Calculated properties

Q: What does HSE06 ΔSCF on r²SCAN+rVV10 geometries give for a C atom (bonded to 3 H and N; C-N 1.49 Å) of intact adsorbed HNMe2 on AlN(0001), with three F for every four top Al atoms (coverage 1.00 per nm²) (remark: not checked against measurements; the slab has an unscreened polarization field; a bond of the surface opens)?
A: The C 1s XPS chemical shift relative to C bonded to 3 H and N in gaseous dimethylamine (HNMe2) is 0.35 eV.

Q: What does PBEsol ΔSCF on r²SCAN+rVV10 geometries give for a C atom (in CH3; bonded to 3 H, and to Ru of the surface) of reacted Hf(MeCp)2Me(OMe) (split into C13H17HfO (on O) and CH3 (on Ru)) on Ru(0001) slab with an ordered (2×2) overlayer of O adatoms in threefold hcp positions (¼ monolayer) (adsorbed at a surface density of 0.57 × 10¹⁴ per cm²) (remark: not checked against measurements; other products may be lower)?
A: The core-level C 1s binding-energy shift (relative to C bonded to 3 H and Hf in gaseous Hf(MeCp)2Me(OMe), after adding the adsorbate-free surface's work function) is -0.32 eV.

Q: What does r²SCAN ΔSCF on r²SCAN+rVV10 geometries give for a C atom (bonded to 3 H and N; one of 2 alike) of intact adsorbed SiH3(NMe2) on bare Cu(111) surface (adsorbed at a surface density of 1.14 × 10¹⁴ per cm²) (remark: not checked against measurements)?
A: The core-level C 1s binding-energy shift (relative to C bonded to 3 H and N in gaseous SiH3(NMe2), after adding the adsorbate-free surface's work function) is -0.99 eV, the initial-state part of the C 1s shift (relative to C bonded to 3 H and N in gaseous SiH3(NMe2), after adding the adsorbate-free surface's work function) is 1.24 eV and the final-state (screening) part of the C 1s shift (relative to C bonded to 3 H and N in gaseous SiH3(NMe2), after adding the adsorbate-free surface's work function) is -2.23 eV.

Task: estimate the PBEsol ΔSCF on r²SCAN+rVV10 geometries result for a C atom (bonded to 2 H and 2 C; one of 2 alike) of intact adsorbed BuOH on bare Mo(110) (coverage 0.89 per nm²) (remark: not checked against measurements).
Answer: core-level C 1s binding-energy shift (relative to C bonded to 2 H and 2 C in gaseous BuOH, a mean over 2 such atoms, after adding the adsorbate-free surface's work function) -0.67 eV

Task: estimate the r²SCAN ΔSCF on r²SCAN+rVV10 geometries result for a C atom (in C8H25HfN4; bonded to 3 H and N; C-N 1.45 Å; one of 6 alike) of reacted Hf(NMe2)4 (turned into C8H25HfN4 (with H from the slab, on Hf and O)) on hydroxyl-covered monoclinic HfO2(001) with a bridging OH density of 7.6 × 10¹⁴ cm⁻² (adsorbed at a surface density of 0.95 × 10¹⁴ per cm²) (remark: not checked against measurements; other products may be lower).
Answer: core-level shift of C 1s, referenced to C bonded to 3 H and N in isolated Hf(NMe2)4, mean of 8 such atoms 0.12 eV, ΔEIS(C 1s) relative to C bonded to 3 H and N in gaseous Hf(NMe2)4, averaged over 8 such atoms 1.03 eV and final-state part of the C 1s binding-energy shift vs. the mean of 8 C atoms bonded to 3 H and N in gas-phase Hf(NMe2)4 -0.91 eV

Q: What does PBEsol ΔSCF on r²SCAN+rVV10 geometries give for a C atom (in a molecule with no bond to the surface; bonded to H, C and 2 Co) of intact adsorbed dicobalt hexacarbonyl tert-butylacetylene on low-cristobalite SiO2 (101) facet terminated by single silanols at 4.9/nm² (adsorbed at a surface density of 0.61 × 10¹⁴ per cm²) (remark: not checked against measurements)?
A: The core-level C 1s binding-energy shift (relative to C bonded to H, C and 2 Co in gaseous CCTBA) is -0.53 eV.

Q: What does PBEsol ΔSCF on r²SCAN+rVV10 geometries give for a C atom (bonded to H, 2 C and Hf; one of 5 alike) of intact adsorbed HfCp(NMe2)3 on Ge(100)-p(2×2) (clean, buckled dimers) (adsorbed at a surface density of 0.78 × 10¹⁴ per cm²) (remark: not checked against measurements; partly dissociated, with a bond stretched by over 18%; less sure, as electrons probably drifted into a level that the hole pulls down)?
A: The C 1s CLS (zero at C attached to H, 2 C and Hf in gas-phase Hf(C5H5)(NMe2)3) is 0.13 eV.

Q: What does RPBE ΔSCF on r²SCAN+rVV10 geometries give for a C atom (bonded to H and 2 C, and to Ir of the surface; C-C 1.44 to 1.48 Å, C-surface Ir 2.16 Å) of intact adsorbed Ir(acac)3 on bare Ir(111) (coverage 0.63 per nm²) (remark: not checked against measurements)?
A: The core-level C 1s binding-energy shift (relative to C bonded to H and 2 C in gaseous Ir(acac)3, after adding the adsorbate-free surface's work function) is 0.48 eV.